DFT results

| Formula | Symmetry | System | Method | Remark | Result | experiment |
|---|---|---|---|---|---|---|
| YFeGa intermetallic | P4/nmm | - | DFT-r2SCAN | - | V/N 18.9 A^3/atom | - |
| LaMn2Si2N | Cmmm | under uniaxial strain of -1% in the [100] direction | DFT-PBEsol | - | longest N bond length in the first coordination shell 1.967 Å; mean lateral strain ε_lat 0.194 % | - |
| aluminum strontium niobium oxide (AlSr2NbO6) | P4/mmm | P4/mmm chemical order, 33% hetero-pairs | DFT-r2SCAN | - | V/N 12.0 A^3/atom | - |
| C8H20AsLiO4 | C2/c | at 9 GPa | SevenNet-l3i5+D3(BJ) (machine-learned potential) | doubtful: it relaxed to a cell whose proportions differ from the given one's by over 8% | frequency of the lowest Γ-point optical mode (negative values denote imaginary frequencies) 27.11 1/cm | - |
| Ni5CuIn9 intermetallic | P31m | - | PET-OMat-S (machine-learned potential) | - | GH 42.53 GPa; Hill-averaged Young's modulus 109.7 GPa; elastic stiffness coefficient c11 132.1 GPa; elastic stiffness coefficient c12 64.26 GPa; elastic stiffness coefficient c13 52.61 GPa; elastic stiffness coefficient c33 182.7 GPa | - |
| C10H8N6 | P2_1/c | under +3.38% shear between [100] and [010] | r2SCAN+D4 | - | electron effective mass 4.07 m_e | - |
| RbNaLiNiO2 | I-4m2 | using the KNaLiNiO2 cell parameters | DFT-PBEsol | - | average nearest-neighbor distance 2.093 Å; avg. NN distance at the Rb site (22 neighbors) 3.261 Å | - |
| CuGaSiTe4 | I-4 | - | DFT-r2SCAN | - | enthalpy of formation -0.24 eV per atom | - |
| C18H12IN3O3 | P-1 | - | DFT (LDA) | doubtful: it includes the strain energy of another functional's geometry | enthalpy of formation -0.15 eV per atom | - |
| AgTeS2 | Pmn2_1 | - | DFT-r2SCAN | - | unit-cell edge length a 3.652 Å; lattice parameter b 7.483 Å; lattice parameter c 7.298 Å; crystallographic density Dx 4.989 g/cm³; average nearest-neighbor distance 2.371 Å; minimum first-shell distance around Te 2.316 Å | - |
| titanium manganese sulfide (TiMn2S6) | C2/m | at 4 GPa | PBEsol+DMFT | - | largest screened d-shell local moment in the paramagnetic phase 2.629 μB; maximum short-time (τ = 0) d-shell moment 2.962 μB | - |
| ScP | P63/mmc | - | DFT (LDA) | - | computed band-gap energy 0.00 eV | ScP (Fm-3m): band gap = 1.1 eV (p to d gap) |
| C10H6As4Te4 | Fmmm | - | SCAN+rVV10 | - | V/N 19.1 A^3/atom | - |
| sodium indium hafnium fluoride (NaInHfF6) | P312 | +3% biaxial strain in (10-10), no Poisson relaxation | DFT-HSE06 | - | computed minimum direct band gap 5.778 eV; elastic strain energy 2.918 meV per atom; average in-plane normal stress (+ tensile, − compressive) 1.102 GPa | - |
| strontium palladium oxide (SrPd4O8) | R-3m | - | DFT-PBEsol | doubtful: the cells may be in different spin or electronic states, so their differences needn't come from the stated change | mean density of states in a window of roughly ±0.4 eV centred on EF 0.804 states/eV per atom | - |
| In5AlAs2P4 | P1 | -0.5% biaxial strain in the (010) plane | PET-OMAD-S+D3(BJ) (machine-learned potential) | - | elastic strain energy 0.397 meV per atom; average in-plane normal stress (+ tensile, − compressive) -0.518 GPa | - |
| strontium tungsten nitride (Sr3W2N6) | I4/mmm | - | PET-MAD-S 1.6 (machine-learned potential) | without LO-TO splitting | highest optical phonon frequency at Γ 889 1/cm | - |
| GeC | P6_3/mmc | under uniaxial strain of -1.2% in the [0001] direction | r2SCAN+rVV10 | doubtful: two programs disagree under rev-vdW-DF2 | lattice parameter c 7.120 Å | - |
| Hf8Ru3Zn intermetallic | P4/mmm | - | DFT-r2SCAN | - | frequency of the lowest Γ-point optical mode (negative values denote imaginary frequencies) 37.13 1/cm | - |
| RuCoAg2Al6 | P3m1 | -3.6% biaxial strain in the (10-10) plane, other dimensions held | r2SCAN+rVV10+SOC | - | computed band-gap energy 0.00 eV | - |
| vanadium lead carbide (V3PbC) | Cmcm | using the V3GeC cell parameters | DFT-r2SCAN | - | mean density of states in a window of roughly ±0.2 eV centred on EF 0.647 states/eV per atom | - |
| Zr2Mo2CN3 | Imm2 | - | LDA (VWN) | - | mean density of states in a window of roughly ±0.2 eV centred on EF 0.457 states/eV per atom | - |
| In2Cu2Hf2Se5S | Pm | under uniaxial strain of -3% in the [100] direction | DFT-r2SCAN | - | elastic strain energy 1.886 meV per atom; uniaxial stress (tension positive) -0.687 GPa | - |
| CaLa2RhO6 | R-3 | -1.5% biaxial strain in the (0001) plane | DFT-PBEsol | - | spin polarization around the Fermi energy -83.75 %; maximum local spin moment 0.539 μB; elastic strain energy 4.797 meV per atom; average in-plane normal stress (+ tensile, − compressive) -3.878 GPa | - |